Calculated properties

r²SCAN gives Pt2CuAu (C2/m) a g(E_F) of 0.44 per eV per atom.